First-principles data

Formula & Space group & Case & Method & Remark & Result \\
\hline
InAl3P2As2 & P-4m2, #115 & Be replacing Al (next to 2 As and 2 P), 1 in 12 & DD-RSH-CAM & - & computed gap between filled and empty levels 0.000 eV \\
ZrVS4 & Pc, #7 & - & SevenNet-l3i5 (machine-learned potential) & doubtful: it relaxed to a cell whose proportions differ from the given one's by over 8%; without LO-TO splitting & highest zone-center phonon frequency 355 cm⁻¹ \\
(110)-oriented Rb2NaRuF6 surface & Fm-3m, #225 & 12.0 Å film & HSE06 & - & ionization potential 5.57 eV \\
Zr2Ti2NbN5 & R-3m, #166 & W replacing Nb, 1 in 4 & rMS-RPBEl & doubtful: it includes the strain energy of another functional's geometry & substitution energy 2.47 eV \\
MgSn2 & P-62m, #189 & Au replacing Mg, 1 in 12 & SG4 & - & density of states within about 0.4 eV of the Fermi level 0.484 states/eV per atom \\
Rh2Zn4GeSi & P-6m2 & (11-20) surface, 10.2 Å film & HSE06 & doubtful: the cells may differ in a second way, such as a distortion that only some of them made, so their differences needn't come from the stated change & density of states within about 0.2 eV of the Fermi level 0.253 states/eV per atom \\
BeZnSiGeAs4 & I-4, #82 & - & r2SCAN & - & hole mass (harmonic mean over directions) 0.187 m_e; shear modulus (Hill average) 52.84 GPa; Young's modulus (Hill average) 129.3 GPa; elastic constant C11 127.9 GPa; elastic constant C12 52.28 GPa; elastic constant C13 52.70 GPa \\
ScSbSeTe2 & C2/m, #12 & neutral antisite Te on the Se sublattice (next to 6 Sb), 30-atom cell & HSE06+D3(BJ) & - & density of states within about 0.4 eV of the Fermi level 0.133 states/eV per atom \\
BaIr4Ge6 & I-42m, #121 & - & HSE06 & - & density of states within about 0.4 eV of the Fermi level 0.172 states/eV per atom \\
MgInBr3 & Pnma & (001) surface, 15.1 Å film & r2SCAN & - & computed smallest direct gap 2.596 eV \\
TiMo3S5Se3 & Cm, #8 & As replacing Se (site 2 of 3), 1 in 6 & r2SCAN+rVV10 & - & substitution energy 1.59 eV \\
(001)-oriented W3GaAl3Ge2 surface & C2, #5 & 20.0 Å film & r2SCAN+SOC & - & computed band gap 0.00 eV \\